First-principles data

TiNbSn (space group Cmcm), without spin polarization | r2SCAN meta-GGA | density 7.72 g/cm³ | cohesive energy 5.11 eV/atom | states at Fermi level 0.655 per eV per atom
CuCd2GaSe2S2 (space group Cm) | r2SCAN+rVV10 | density 5.23 g/cm³ | energy above competing phases 124 meV/atom | cohesive energy 3.27 eV/atom